Simulation summary

## gas-phase dissociation Al(OH)(Me-amd)2 → Al(OH)(Me-amd) + Me-amd, Me-amd: N,N'-dimethylacetamidinato
r2SCAN-D4//ωB97X-D3(BJ) results
remark: not checked against measurements
0 K bond dissociation energy: 4.46 eV

## gallium zinc oxide (amorphous, 1 Ga per 2 Zn), Ga atom (neighbours O at 1.89, 1.91, 1.95, 1.98 and 1.99 Å; nearest metal Zn at 2.76 Å; 4.26 Å from the defect) at an O vacancy holding one H (charge 0; as H on metal; the missing O was bonded to 1 Ga and 3 Zn; nearest metals Ga at 2.0 Å, Zn at 2.0 Å, Zn at 2.3 Å, Zn at 2.4 Å and Ga at 3.6 Å)
LAK on r2SCAN geometries results
remark: not checked against measurements; a learned potential made the glass; the isotropic part lacks core polarization; this form is never the stable one in HSE06
A_iso(⁶⁹Ga): 34.2 MHz
gallium-69 principal hyperfine value of least magnitude: 32.5 MHz
⁶⁹Ga hyperfine tensor eigenvalue of second-largest magnitude: 32.8 MHz
⁶⁹Ga hyperfine tensor eigenvalue of greatest magnitude: 37.3 MHz

## an extra Ag atom in amorphous silicon oxycarbide with 9% C and no H, charge +1, Fermi level at mid-gap, mean over cells' lowest sites
PBEsol on r2SCAN geometries results
remark: not checked against measurements; the glass is a bond-switching model
dissolution energy relative to bulk Ag: 2.03 eV
E_sol vs. isolated Ag atom: -1.05 eV

## HF2⁻-induced splitting of Ti(OH)3-OTi(OH)3 (TiO2 model cluster) at its Ti–O bond under aqueous conditions, 1 M etchant, 3 more waters treated explicitly, bond from the metal to the incoming group forms first
LC-ωPBE-D3(BJ)/SMD//B3LYP-D4 results
remark: this method missed its lab check; includes the metal's uptake of water; the metal may hold too few waters; forms with a further bridge, which can be much lower, were left out
relative Gibbs energy of TS1 (Ti-F formation, 25 °C, separated reactants taken as zero): 17.1 kJ/mol
G_rel(TS2) at 25 °C (Ti–F bond making, isolated reactants = 0): -11.3 kJ/mol
Gibbs free energy of TS3 (Ti-O bond cleavage) relative to the separated reactants at 25 °C: -15.3 kJ/mol

## a-In–Ga–Zn–O with cation ratio In:Ga:Zn = 1:4:1, In atom (bonded to 5 O; 3.64 Å from the defect) at an O vacancy (charge 0; the missing O was bonded to 2 Ga; nearest metals Ga at 1.7 Å, Ga at 1.7 Å, Zn at 2.7 Å, Ga at 2.9 Å and Zn at 3.1 Å)
LAK on r2SCAN geometries results
remark: such values missed their lab check, which had only other elements; a learned potential made the glass
¹¹⁵In quadrupole coupling C_Q (eQV_zz/h): 125 MHz

## monoclinic HfO2 (space group P21/c), Rh on Hf's site, charge +1, spin 1, about C1 symmetry, nucleus: O with 1 Rh at 2.09 Å and 3 Hf at 2.17 to 2.30 Å, 2.09 Å from the atom with the most spin
HSE06 results
¹⁷O A_iso: -2.54 MHz
anisotropic ¹⁷O hyperfine coupling constant b (A∥ = a + 2b): -2.68 MHz
¹⁷O quadrupole coupling constant: -4.40 MHz
quadrupolar asymmetry parameter ηQ: 0.27
Voronoi spin population of the atom: 0.018 electrons
site-projected net spin of s character (PAW sphere): 0.001 electrons

## wurtzite GaN (space group P63mc), Al on Ga's site next to interstitial Be, charge +2
r2SCAN results
remark: such values missed their lab check, which had only other elements
mean initial-state Ga 2p binding energy shift of 2 atoms at 2.7 Å from the defect centre, relative to the pristine crystal: 1.35 eV
mean initial-state Ga 2p binding energy shift of 2 atoms at 2.8 Å from the defect centre, relative to the pristine crystal: 1.02 eV
mean initial-state Ga 2p binding energy shift of 2 atoms at 3.3 Å from the defect centre, relative to the pristine crystal: 1.08 eV
defect-induced change in the 2p binding energy of one gallium atom 3.7 Å from the center of the defect (initial-state model, relative to the perfect crystal): 0.98 eV
defect-induced change in the 2p binding energy of one gallium atom 4.1 Å from the center of the defect (initial-state model, relative to the perfect crystal): 0.58 eV

## splitting of SiF3-Si(SiH3)(GeH3)2 (a cluster standing in for SiGe) at its Si-Si bond by HF in water, associative attack at 1 molar etchant, with 3 more water molecules included explicitly
PBE0-D3(BJ)/SMD//B3LYP-D4 results
remark: this method missed its lab check; B3LYP-D4 and ωB97M-V disagree, so the saddle may be misplaced; a lower path may exist
Gibbs free energy barrier at 25 °C (largest rise from the reactants or any preceding minimum): 86.3 kJ/mol
log₁₀(k_TST/s⁻¹) per bond (25 °C, [etchant] = 1 M): -2.3

## Al2Sc (space group #227), freestanding (100) thin film (t = 0.69 nm), 7 atomic layers, symmetric Al termination
r2SCAN results
remark: not checked against measurements; the relaxation wasn't fully converged; magnetic here, unlike the bulk, perhaps spuriously
formation energy per atom relative to the bulk compound at 0 K (chemical potential of excess atoms taken from aluminum metal): 0.456 eV per atom
E_excess/A_nominal at 0 K (surplus atoms vs. metallic Al): 1.41 J m-2

## cubic In2O3, Hf dopant on an In site neighboring a Zn dopant on an In site (Hf_In–Zn_In), charge 0, on the In site with 6 O at 2.13 to 2.23 Å and the In site with 6 O at 2.18 Å, atom: Zn with 6 O at 2.11 to 2.34 Å, part of the defect
PBEsol ΔSCF on r2SCAN geometries results
remark: such values missed their lab check, which had only other elements
Zn 2p XPS chemical shift vs. Zn on the In site (q = -1): 0.49 eV

## W (space group #223), Cr diffusing by the vacancy mechanism, W-site substitutional–vacancy pair, vacancy also on the W site
optB86b-vdW on r2SCAN geometries results
remark: the same calculation in r2SCAN missed its lab check on differences between solutes
activation energy of diffusion with equilibrium vacancies: 6.24 eV
Ea for diffusion at constant cv: 2.63 eV

## La2O3(0001) (hexagonal, hydroxylated, 10.0 OH/nm²), F atom (bonded to C; one of 6 alike) of intact adsorbed hexafluoroacetylacetone (enol), surface coverage 0.83 nm⁻²
PBEsol ΔSCF on r2SCAN+rVV10 geometries results
remark: its lab check passed, but had no case like this; one of several forms of this termination; the surface is metastable, as it has a lower form; a bond of the surface opens; a little less sure, as it converged slowly
F 1s binding energy (referenced to the vacuum level of the adsorbate-free surface, calibrated to one measured line): 691.98 eV

## the gas-phase protolysis RhCl(CO)2 + CH3CH2OH → Rh(CH3CH2O)(CO)2 + HCl
transition-state theory with Eckart tunneling on CCSD(T)//ωB97X-D3(BJ) results
remark: the same calculation in ωB97M-V missed its lab check on rates; its basis overbinds saddles with such heavy atoms, so the barrier is probably too low
log10 k at 100 °C (high-pressure limit, k in cm³ molecule⁻¹ s⁻¹): -19.6
log10 k at 200 °C (high-pressure limit, k in cm³ molecule⁻¹ s⁻¹): -18.7
log10 k at 300 °C (high-pressure limit, k in cm³ molecule⁻¹ s⁻¹): -18.1
log10 k at 400 °C (high-pressure limit, k in cm³ molecule⁻¹ s⁻¹): -17.7

## a-In–Ga–Zn–O with cation ratio In:Ga:Zn = 4:1:1, O atom (bonded to 2 In and 2 Zn; 2.85 Å from the defect) at an O vacancy with one H 2.6 Å away (charge -1; as H on metal; the missing O was bonded to 3 In and 1 Zn; the metals nearest to the vacant site are Ga at 1.7 Å, In at 1.7 Å, In at 2.5 Å, In at 2.9 Å and Zn at 3.2 Å)
r2SCAN results
remark: such values missed their lab check; a learned potential made the glass; metals trap two of the electrons, and in HSE06 such forms are almost never as stable as charge +1
¹⁷O quadrupole coupling C_Q (eQV_zz/h): 1.91 MHz
ηQ: 0.63

## silyl-transfer reaction ReF6 + Si2Cl6 → Re(SiCl3)F5 + SiCl3F in the gas phase
PBE0-D3(BJ)//ωB97X-D3(BJ) results
remark: not checked against measurements; strong spin-orbit coupling is left out
298 K reaction enthalpy: -62.9 kJ/mol

## Ge, vacancy neighboring an O interstitial defect (V_Ge–O_i), total magnetic moment 0 μB for q = 0 and 1 μB for q = -1
HISS results
remark: such values missed their lab check
photon energy of vertical emission on electron capture at charge 0, if radiative: 0.50 eV
vertical absorption energy for exciting an electron from the defect at charge -1 to the conduction band: 0.75 eV
vertical luminescence energy for valence-band hole capture, initial defect charge -1: 0.31 eV
optical ionization energy (vertical) for hole detrapping from charge 0: 0.56 eV